Simulation summary

- TaWN₂ (space group No. 7): MACE-MPA-0 (machine-learned potential) energy of mixing from WN and TaN in the I41md structure -10.79 meV/atom